DFT results

At the PBEsol level, Ti2Ru3BiSb (R3m) (1 + 1 superlattice) shows a calculated bandgap energy of 0.26 eV.
At the HSE06 level, AgGa3P2Se2 (P-4m2) shows a calculated bandgap energy of 1.62 eV.
According to PBEsol+DMFT, Co2Cu2NiAg (Amm2) (1 + 1 superlattice) has a long-time d-shell moment in the paramagnet (maximum over sites) of 1.458 μ_B, a largest instantaneous d-shell moment m_inst of 1.782 μ_B and a mass enhancement m*/m of 5.224.
According to PBEsol, FeRhPt (I4mm) (remark: not the ground state) has an E_form of -0.09 eV atom⁻¹.